Computed values

| Formula | Case | Method | Remark | Result |
|---|---|---|---|---|
| Ge(111) with a single hydrogen atom chemisorbed on each first-layer germanium atom | etch step (*Ge)3Ge(OH) + H2O(g) + NH3(g) → (*Ge)2Ge(OH)2 + *GeH + NH3(g) (H2O breaking the Ge-Ge back bond, with NH3 as the proton's relay), 1.25 nm² surface cell | r²SCAN+rVV10 | - | Ge-O distance at the transition state (a bond that the reaction forms) 1.85 Å; N-H distance at the transition state (a bond that the reaction forms) 1.02 Å; Ge-H distance at the transition state (a bond that the reaction forms) 1.75 Å; scissile O–H bond length in the transition structure 2.11 Å; scissile N–H bond length in the transition structure 1.58 Å; TS bond distance of the Ge–Ge bond cleaved in the reaction 3.07 Å |
| H-terminated Si$_{0.5}$Ge$_{0.5}$(100)-(2×1) with one H per dimer atom | etch step (*Ge)(*Si)Ge(OH)2 + H2O(g) + H2O(g) → (*Si)Ge(OH)3 + *GeH + H2O(g) (H2O breaking the Ge-Ge back bond, with a second H2O as the proton's relay; once the site has reacted with 1 H2O), the Ge atom with initial neighbours O 1.79 Å, O 1.80 Å, Si 2.40 Å, Ge 2.44 Å, cleaving its 2.44 Å bond, 1.22 nm² slab cell | r²SCAN+rVV10 | one random arrangement of the alloy | Ge-O distance at the transition state (a bond that the reaction forms) 1.84 Å; O-H distance at the transition state (a bond that the reaction forms) 1.03 Å; Ge-H distance at the transition state (a bond that the reaction forms) 1.87 Å; O-H bond length at the saddle point, shorter of two broken bonds 1.22 Å; transition-state O-H bond length, longer of the two bonds broken 1.54 Å; TS bond distance of the Ge–Ge bond cleaved in the reaction 3.68 Å |